First-principles data

compound & space group & system & method & substitution energy E_sub [eV] \\
\hline
Hf3NbAl8 & Cm & Ga_Al center (site 2 of 4), 1 in every 24 substituted & r2SCAN & 0.0 \\